Within DFT (r2SCAN), SrPoO3 (Pna21) is found to have a density of 6.88 g/cm³, an energy above competing phases of -26 meV/atom and a cohesive energy of 4.47 eV/atom.